Calculated properties

H2* on cod-precovered Ru(0001) (1.9 cod/nm²), 1.59 nm² cell, cod: 1,5-cyclooctadiene / rev-vdW-DF2 (remark: an adsorbed state may be short-lived; only a state on top of the layer, and a chemisorbed one may have been missed) / net charge of the adsorbed species by Bader analysis: -0.02 e / adsorption-induced work function change: -0.03 eV / highest harmonic vibrational frequency of the adsorbate: 4200 cm^-1
Ta2AlC (P63/mmc, hexagonal), Sc diffusing by the vacancy mechanism, starting from Sc_Al + V_Al, lowest-energy pair with Sc moved to the Ta site / r2SCAN (remark: this method missed its lab check; diffusion in real samples may be far faster) / activation energy of diffusion with equilibrium vacancies, referenced to bulk Al: 4.07 eV
InAlP2(P-4m2):C_P 6.25%, 1.4×10²¹ cm⁻³, long-range-ordered alloy, regularly spaced neutral dopants, constrained to the pristine r2SCAN cell, no SO coupling / TASK on r2SCAN geometries (remark: not checked against measurements) / energy of the conduction valley at 0.21 of the way from Γ to Z relative to the band edge in the undoped host: 0.113 eV / doping-induced change in the separation from the CB minimum of the conduction valley at 0.21 along Γ→Z: -0.044 eV / E_c(R) − E_CBM in the undoped host: 0.117 eV / doping-induced change in the R conduction-valley energy relative to the CBM: -0.053 eV
hydroxylated (-111) surface of monoclinic HfO2 with 2.3 terminal and 2.3 bridging OH groups per nm², Br atom (bonded to Hf of the surface; accepting an H bond from O) of reacted SiBr4 (split into Br3Si (on Hf and O) and Br (on Hf)), adsorbed at an areal density of 0.76/nm² / HSE06 ΔSCF on r2SCAN+rVV10 geometries (remark: not checked against measurements; other products may be lower) / ΔBE(Br 3d5/2) vs. Br bonded to Si in SiBr4(g): -3.56 eV
clean rutile TiO2(110) surface, ligand transfer O* + PCl3 → O-PCl2* + Cl*, which hands Cl to a top Ti atom (originally bonded to 5 O), lateral cell area of 1.15 nm² / rev-vdW-DF2//r2SCAN+rVV10 (remark: not checked against measurements; a higher saddle may lie on the way; a lower path may exist; a spin crossing wasn't calculated; its electronic state is in doubt; other bonds change too; sensitive to the slab's thickness; the saddle covers only a later part of the step) / TS energy relative to separated reactants: -0.48 eV
diamond cubic elemental silicon (Fd-3m, cubic), complex formed by Bi on a lattice site and N at an interstitial site (Bi_Si–N_i), charge +1, spin 1/2, about Cs symmetry, nucleus: Si with 4 Si at 2.34 to 2.36 Å, 5.73 Å from the atom with the most spin, mean of 2 alike / PBEsol on HSE06 geometries (remark: sensitive to the k-mesh; the isotropic part lacks core polarization) / isotropic part of the ²⁹Si hyperfine tensor: -6.14 MHz / b(²⁹Si) (A∥ = a + 2b): -0.92 MHz
Al8SbAs7 (F-43m, cubic), Ge atom occupying an Al lattice site (Ge_Al), ordered alloy, 16e site, 3 As + 1 Sb neighbours at a mean 2.49 Å / HSE06 (remark: a further charge may be stable; this method missed its lab check) / most positive thermodynamically stable charge state: 1 e / lowest stable charge state q: 0.00 e
pristine copper (111) surface, one impact of a neutral 5 eV F atom, at normal incidence, lateral offsets 0.71 Å and 1.90 Å from two Cu atoms at the top, surface at 0 K / r2SCAN molecular dynamics (remark: not checked against measurements; a longer run might end differently; one trajectory, not a mean) / relaxed depth of the retained F under the host's uppermost atom, negative when above: -1.5 Å / number of the slab's original bonds that stay broken between surviving atoms after relaxing: 0.00
4H-carborundum, complex formed by a vanadium atom occupying a Si lattice site and H at an interstitial site, quasi-cubic Si site, spin moment 1 μB in charge state +1 and 2 μB in charge state 0 / DD-r2SCAN / (0/1+) level relative to the valence band maximum: 1.33 eV / (0/1+) level's depth below the conduction band minimum: 2.17 eV
W(110) with 0.9 F per nm² on its terrace, etch step *WOF + *F → WOF2(g) (the W is an adatom, and takes F from the terrace), 1.13 nm² cell / rev-vdW-DF2//r2SCAN+rVV10 (remark: not checked against measurements; a higher saddle may lie on the way) / barrier height: 0.49 eV / reverse activation barrier relative to the adsorbed products: 0.16 eV
reaction cyclo[CCH2CH2CHCHCH2CH2CH]* → cyclo[CCH2CHCHCHCH2CH2CH]* + H* on Al/Cu-terminated θ-CuAl2(101) / r2SCAN+rVV10//rev-vdW-DF2 (remark: the same calculation in rev-vdW-DF2 missed its lab check) / activation barrier relative to the adsorbed reactant: 0.86 eV
one Au adatom at the A step of Ti(0001), the step with a square microfacet / transition-state theory on PBEsol (remark: the same calculation in r2SCAN+rVV10 missed its lab check on barriers) / k_hop,down per path (T = 25 °C): 21 s⁻¹ / k_hop,down per path (T = 100 °C): 3100 s⁻¹ / k_hop,down per path (T = 250 °C): 950000 s⁻¹ / k_hop,down per path (T = 400 °C): 2.3e+07 s⁻¹